Simulation summary

* orthorhombic Gd₂TiO₅: DFT (r2SCAN) Bader volume averaged over Gd sites 14.6 Å3, Bader volume averaged over Ti sites 7.3 Å3, Bader volume averaged over O sites 14.2 Å3
* InSnIBr₄ (C2/m, No. 12): r²SCAN+rVV10 Bader volume averaged over In sites 19.1 Å3, Bader volume averaged over Sn sites 25.9 Å3, Bader volume averaged over I sites 49.9 Å3, Bader volume averaged over Br sites 41.1 Å3
* SrYbAl3O7 (Cmm2): DFT (r2SCAN) Bader volume averaged over Sr sites 16.9 Å3, Bader volume averaged over Yb sites 13.0 Å3, Bader volume averaged over Al sites 3.5 Å3, Bader volume averaged over O sites 16.2 Å3
* ScNbNi₂Sn₂ (Pmn2₁, No. 31): DFT (r2SCAN) Bader volume averaged over Sc sites 11.3 Å3, Bader volume averaged over Nb sites 15.9 Å3, Bader volume averaged over Ni sites 17.0 Å3, Bader volume averaged over Sn sites 24.1 Å3